Simulation summary

According to DFT-HSE06, double perovskite Ba2MgWO6 (Fm-3m) has a computed smallest valence-to-conduction band separation at the same k-point of 4.39 eV and a computed band gap including spin-orbit coupling of 4.32 eV.